DFT results

ScPt<sub>2</sub>Zn<sub>2</sub>Ga<sub>2</sub> in R-3m, no. 166, neutral zinc antisite on the scandium site, 28-atom cell | DFT (r2SCAN) | average outward movement of the atoms coordinating the defect site -0.036 angstrom | maximum change in position of a host atom 0.099 angstrom
V<sub>2</sub>WMoTe<sub>8</sub> in P3m1, no. 156, neutral tellurium-site vacancy (site 7 of 8), 48-atom cell | r2SCAN+rVV10 | average outward movement of the atoms coordinating the defect site 0.441 angstrom | maximum change in position of a host atom 1.700 angstrom
PdAu<sub>9</sub>Ag<sub>2</sub> in P4/mmm, no. 123, neutral silver-site vacancy, 24-atom cell | DFT (r2SCAN) (remark: doubtful: the cell, or its vacuum, may be too small for this result) | average outward movement of the atoms coordinating the defect site -0.039 angstrom
USiS in P4/nmm, no. 129, neutral sulfur-site vacancy, 24-atom cell | DFT (PBEsol) | average outward movement of the atoms coordinating the defect site -0.013 angstrom | maximum change in position of a host atom 0.046 angstrom
LaAg<sub>3</sub>Zn<sub>2</sub> in P6/mmm, no. 191, neutral lanthanum antisite on the silver site, 36-atom cell | DFT (r2SCAN) | average outward movement of the atoms coordinating the defect site 0.161 angstrom | maximum change in position of a host atom 0.469 angstrom
La2Pd3AgGe4 in P-4m2, neutral Ge-on-Pd antisite (5-fold site), 30-atom cell | DFT (r2SCAN) | average outward movement of the atoms coordinating the defect site 0.070 angstrom | maximum change in position of a host atom 0.163 angstrom
NaFeGe<sub>2</sub>O<sub>6</sub> pyroxene, neutral iron-site vacancy, 40-atom cell | DFT (r2SCAN) (remark: not the ground state) | average outward movement of the atoms coordinating the defect site 0.126 angstrom | maximum change in position of a host atom 0.821 angstrom
ScAl5N6 in P3m1, neutral N vacancy (site 2 of 6), 48-atom cell | hybrid DFT (HSE06) | average outward movement of the atoms coordinating the defect site -0.058 angstrom | maximum change in position of a host atom 0.079 angstrom
AuGa<sub>2</sub>Se<sub>4</sub> in P-42m, no. 111, neutral selenium-site vacancy, 28-atom cell | DFT (r2SCAN) | average outward movement of the atoms coordinating the defect site 0.874 angstrom | maximum change in position of a host atom 1.081 angstrom
GaAl<sub>3</sub>N<sub>4</sub> in Cc, no. 9, neutral gallium antisite on the aluminum site (site 3 of 3), 32-atom cell | DFT (r2SCAN) | average outward movement of the atoms coordinating the defect site 0.046 angstrom | maximum change in position of a host atom 0.052 angstrom
Nb<sub>8</sub>AsP<sub>7</sub> in P1, no. 1, neutral phosphorus antisite on the niobium site (site 5 of 5), 32-atom cell | DFT (PBEsol) | average outward movement of the atoms coordinating the defect site 0.002 angstrom | maximum change in position of a host atom 0.103 angstrom
CuGa<sub>2</sub>Te<sub>4</sub> in I-42m, no. 121, neutral gallium antisite on the tellurium site, 35-atom cell | DFT (r2SCAN) | average outward movement of the atoms coordinating the defect site 0.111 angstrom | maximum change in position of a host atom 0.378 angstrom
HMnOCl in Cmc2<sub>1</sub>, no. 36, neutral manganese antisite on the chlorine site, 32-atom cell | DFT (r2SCAN) | average outward movement of the atoms coordinating the defect site 0.043 angstrom | maximum change in position of a host atom 0.829 angstrom
PtPdIn in C2/m, neutral Pt-on-Pd antisite, 36-atom cell | DFT (r2SCAN) | average outward movement of the atoms coordinating the defect site 0.004 angstrom | maximum change in position of a host atom 0.030 angstrom
In4Bi3 in R-3, neutral Bi-on-In antisite (site 1 of 3), 28-atom cell | DFT (r2SCAN) | average outward movement of the atoms coordinating the defect site 0.035 angstrom | maximum change in position of a host atom 0.132 angstrom
In5AlAs2Sb4 in Pm, neutral In vacancy (site 4 of 5), 24-atom cell | DFT (r2SCAN) | average outward movement of the atoms coordinating the defect site -0.208 angstrom | maximum change in position of a host atom 0.240 angstrom